[rev-vdW-DF2] reaction Ir(EtCp)(chd)* → Ir(cyclo[C(CHCH3)CHCHCHCH])(chd)* + H* on Ir(211), chd: 1,3-cyclohexadiene (remark: this method missed its lab check; an adsorbate's ring lies on the surface, and has nearly left its metal; the saddle is mainly another motion than the bond's breaking): activation barrier from the adsorbed reactant = 0.31 eV